Simulation summary

hybrid DFT (HSE06) predicts that scandium indium nitride (Sc2InN3) in P-3m1 (remark: doubtful: it includes the strain energy of another functional's geometry) has an energy relative to the C2/m order with 50% unlike pairs of -9.135 meV/atom.